First-principles data

## HfO2(001) (monoclinic, aminated, 3.8 bridging NH2 + 3.8 bridging OH per nm²), surface Hf atom (bonded to 6 O and N; 1.6 Å below the surface's top heavy atom; one of 4 alike)
r2SCAN on r2SCAN+rVV10 geometries results
remark: the surface is metastable, as it has a lower form
Bader charge of Hf (ground state): 2.62 e
Bader charge of Hf (with the core hole, counting its charge): 2.75 e

## a-SiO2 with OH coverage of 4.1 nm⁻², Hf atom (in a molecule with no bond to the surface; bonded to 12 C) of intact adsorbed HfCp2Me2, coverage 0.69 per nm²
r2SCAN on r2SCAN+rVV10 geometries results
remark: one small patch, and a learned potential made the glass; the surface is metastable, as it has a lower form
Bader charge of Hf (ground state): 2.11 e
Bader charge of Hf (with the core hole, counting its charge): 1.99 e
adsorbate's gain of Bader electrons with the core hole (which overstates the charge transfer): 0.06